formula; space group; system; method; result
Cs2 Si1 Zn1; Cmcm, No. 63; Cu_i^{0} defect, relative to the pure elements, supercell of 32 atoms; r2SCAN meta-GGA; formation enthalpy 1.5 eV
Hf1 Pd2 Si2; I4/mmm, No. 139; V_Hf^{0} defect, calculated in a cell of 25 atoms; MS1; mean density of states in a window of roughly ±0.4 eV centred on E_F 0.509 states/eV per atom
Cu1 Ni2 Y1; R-3m, No. 166; (11-20) face, 8.1 Å thick film; DFT (PBEsol); mean density of states in a window of roughly ±0.2 eV centred on E_F 0.621 states/eV per atom
K4 O4 Th1; C2/m, No. 12; (0 1 0) face, 7.5 Å thick film; r2SCAN+D3(BJ); electron affinity 1.1 eV